{"compound": "monoclinic AgAuO₂Sn", "space_group": "C2/c, monoclinic", "method": "SevenNet-l3i5 (machine-learned potential)", "cell volume per atom [A^3/atom]": 17.2}
{"compound": "orthorhombic MoTi", "space_group": "Pmmm, orthorhombic", "system": "(1+1) SL", "method": "EAM (force field)", "remark": "doubtful: it relaxed to a cell whose proportions differ from the given one's by over 8%", "cell volume per atom [A^3/atom]": 17.3}
{"compound": "V6GaNi", "space_group": "Pm-3", "system": "1 + 1 superlattice", "method": "DFT (r2SCAN)", "cell volume per atom [A^3/atom]": 13.0}
{"compound": "CMo2", "space_group": "P-3m1", "method": "AM05", "cell volume per atom [A^3/atom]": 12.2}